Compound, Symmetry, Functional, "Speed of sound (shear waves, polycrystal) [km/s]", Θ_D (elastic) [K], lab value
MgBe3O4, Cm, PET-OMAD-S (machine-learned potential), 5.365, 887.2, -
RuRh3, "Pm-3m, no. 221", PET-OMAD-S (machine-learned potential), 3.849, 534.1, "Rh0.75Ru0.25 (alloy, Fm-3m): Debye temperature 396.9 K (calorimetric, from 1.4 to 4.2 K data, low-temperature specific heat)"
Na4Ni3Pd3, Cm, PET-OMat-S (machine-learned potential), 2.058, 255.8, -
Mg2Bi2S4IBr, "Cm, no. 8", GGA-PBEsol, 2.142, 245.3, -
Ba5Te3SSe, Cm, GGA-PBEsol, 1.973, 193.8, -
In2Al3P3As2, "R3m, no. 160", GGA-PBEsol, 3.047, 354.0, -
TaV2Ru3Co3Pt3, P-1, PET-OMat-S (machine-learned potential), 3.276, 453.8, -
Pd3Pt3Cu2, "Immm, no. 71", EAM (force field), 1.987, 277.5, -
Mg4NbPN6, "Cm, no. 8", GGA-PBEsol, 4.228, 613.5, -
MgZn5O6, P31m, rigid-ion Morse (force field), 2.664, 394.5, -
BaSI, "Immm, no. 71", GGA-PBEsol, 1.278, 127.5, -
Mg4ZnCdO6, "C2/m, no. 12", SevenNet-l3i5 (machine-learned potential), 3.950, 599.5, -
Sr2AgZn, "Amm2, no. 38", rev-vdW-DF2, 1.689, 177.9, -
Rb4H2O2BrCl, "Pm, no. 6", SevenNet-0 (machine-learned potential), 1.494, 166.1, -
TiTaSi2, "P2/m, no. 10", GGA-PBEsol, 2.319, 315.7, -
Cu4Zn2SiGeSe5S3, "P1, no. 1", PET-OMat-S (machine-learned potential), 2.459, 297.6, -